compound; case; method; remark; defect level (+2/+1) above E_V of 4H-SiC [eV]; E_C − ε(+2/+1) of 4H-SiC [eV]; E(+2/+1) − E_V, with E_V of amorphous SiO2 [eV]; (+2/+1) charge transition level below the CBM of amorphous SiO2 [eV]
Si vacancy near the 4H-SiC/nitrided SiO2 interface, polar faces; 3.2 Å into the 4H-SiC from interface 1, the Si face, (0001), of 4H-SiC against nitrided SiO2, at a site bonded to 4 C; DFT-HSE06; "one site in one model; the defect moves or rebonds away from this site; its rebonding leaves an atom further out short of a bond; this method missed its lab check"; 1.01; 2.12; 3.53; 3.94